Simulation summary

Calculations on the zirconium niobium carbide ZrNb3C4 [I4/mmm] with G0W0 from r²SCAN yield a lifetime of electrons at 2 eV by G0W0 of 7.6 fs, an inelastic mean free path of electrons at 2 eV by G0W0 of 3.2 nm, an inelastic mean free path of electrons at 5 eV by G0W0 of 1.4 nm, a lifetime of holes at 2 eV by G0W0 of 11.0 fs and an inelastic mean free path of holes at 2 eV by G0W0 of 8.7 nm.